Computed values

LDA predicts that Pt4AsP6N in P1 (remark: doubtful: it includes the strain energy of another functional's geometry) has a mixing energy relative to Pt2P3N and Pt2AsP3 in the P21 structure of 45.23 meV per atom.